Simulation summary

## trigonal HfMoC [P3m1]
PBE results
average DOS within approximately ±0.4 eV of the Fermi level: 0.604 states/eV per atom

## tetragonal HfZrC2 [P4/mmm], (110) slab, 9.3 Å thick film
PBE results
remark: doubtful: the k-mesh, or the interpolation on it, may be too coarse
average DOS within approximately ±0.2 eV of the Fermi level: 0.145 states/eV per atom

## orthorhombic YSc2N3 [Immm]
HSE06 results
calculated direct band gap: 1.621 eV

## MnI2 [P-3m1], sheet, 1 layer
WC results
remark: not the ground state
maximum site-projected spin moment: 4.479 μB

## monoclinic SnSSe [Cm], two-dimensional (2D) nanosheet, 2 layers thick
PBE+D3(BJ) results
remark: doubtful
electron affinity χ: 5.2 eV

## Cr5P4I4 [P3m1], S substituting for I (3-fold site), 1 in 8
PBEsol results
substitution energy E_sub: -0.4 eV

## SnBiSbTe4, In_{Sn} in a sheet, 1/4 substitution
PBE results
substitution energy E_sub: 0.3 eV

## cubic SiGe7 [P-43m]
SevenNet-0 (machine-learned potential) results
highest Gamma-point phonon wavenumber of the calculated cell: 292.7 cm-1
ΔE_mix vs. Fd-3m Ge and Fd-3m Si: -8.145 meV per atom

## trigonal AgPd2AuSn2 [P-3m1], (10-10) slab, 4.0 Å thick film
PBEsol results
average DOS within approximately ±0.2 eV of the Fermi level: 0.481 states/eV per atom

## CdHg4Se4Te [Imm2], (010) surface, 4.5 Å film
PBE+D3(BJ) results
calculated bandgap: 1.1 eV

## HfZrGe2O8 [I-4]
PBEsol results
conduction-band effective mass: 0.85 m_0

## monoclinic In2AlGaAs3Sb [Pm]
LDA results
formation enthalpy: -0.2 eV/atom

## orthorhombic Ga2AlAs3 [Imm2], neutral Al_{Ga}, periodic cell with 30 atoms
PBE results
calculated widest DOS gap near the Fermi level EF: 0.761 eV
calculated energy gap between occupied and unoccupied states: 0.761 eV

## SrZn2Ag [P4/mmm], (110) surface, 12.1 Å film
r2SCAN results
surface formation energy: 0.4 J m⁻²

## NaLaTi2O6 [I-42m], (100) surface, 5.5 Å film
PBE results
average nearest-neighbor distance: 1.963 Å
film thickness (nucleus to nucleus): 4.537 Å
separation of the closest pair of atoms: 1.776 Å

## 4H-Ge [P63/mmc], As substituting for Ge (site 2 of 2), 1 in 32
PBE results
remark: doubtful
substitution energy E_sub: 0.2 eV

## Au, thin (001)-oriented layer, ~10 Å thick, outermost Au replaced by Fe
LDA results
magnetic moment: 1.3 μB/atom

## MgCdSSe [R3m], (11-20) surface, 4.2 Å film
HSE06 results
electron affinity χ: 3.3 eV

## Pd5AlI2, S_{I} in a sheet, 1/8 substitution
PBEsol results
remark: doubtful
average DOS within approximately ±0.4 eV of the Fermi level: 0.457 states/eV per atom

## tetragonal HfSnSi2O8 [I-4m2]
r2SCAN results
calculated widest DOS gap near the Fermi level EF: 3.209 eV
calculated energy gap between occupied and unoccupied states: 3.209 eV

## orthorhombic Al6P2AsSb3 [Pmm2], neutral V_{Sb} (site 3 of 3), periodic cell with 48 atoms
PBEsol results
mean radial shift ⟨Δr⟩ of the defect's first neighbours (negative if inward): -0.322 Å
largest atomic shift in the host crystal: 0.686 Å

## trigonal CdZnTe2 [P3m1], (11-20) slab, 8.8 Å thick film
PBEsol results
ionization energy: 5.4 eV

## monoclinic ZrMo3Te8 [Pm], Fe_{Mo} (site 2 of 3), 1/6 substitution
MACE-MPA-0 (machine-learned potential) results
remark: doubtful: it includes the strain energy of another functional's geometry
substitution energy E_sub: 0.8 eV

## rhombohedral Li2TaNbO6 [R3], Re_{Ta}, 1/4 substitution
PBE results
remark: doubtful: it includes the strain energy of another functional's geometry
substitution energy E_sub: 5.5 eV

## SrCdZnAs2 [P3m1]
HSE06@PBE results
calculated direct band gap: 0.782 eV

## ThCl4 [I41/amd], (110) surface, 9.0 Å film
r²SCAN+rVV10 results
electron affinity χ: 4.4 eV

## rhombohedral In2CTe [R3m], (11-20) slab, 5.9 Å thick film
PBEsol results
ionization energy: 4.6 eV

## orthorhombic TaNbAsP [Imm2], (100) slab, 5.0 Å thick film
PBE results
average DOS within approximately ±0.2 eV of the Fermi level: 0.713 states/eV per atom

## monoclinic CsK3Pb2O6 [Pm]
PBEsol results
remark: doubtful: the cell and its end members may not have kept one structure
ΔH_mix relative to Cs2PbO3 (Cmcm) and K2PbO3 (Cmcm): -2.457 meV per atom

## monoclinic Na2Be2O3 [P2_1/c]
PBE0@PBE results
calculated widest DOS gap near the Fermi level EF: 6.964 eV
calculated energy gap between occupied and unoccupied states: 6.964 eV

## Ti3Pt2Pd3Si8 [Pm], neutral Si vacancy (next to 3 Pd, 2 Pt, 5 Si and 3 Ti), 32-atom cell
r2SCAN results
average DOS within approximately ±0.4 eV of the Fermi level: 0.460 states/eV per atom

## HfTiGe2 [Amm2], (010) surface, 3.8 Å film
vdW-DF2 results
remark: doubtful: it includes the strain energy of another functional's geometry
surface formation energy: 1.1 J m⁻²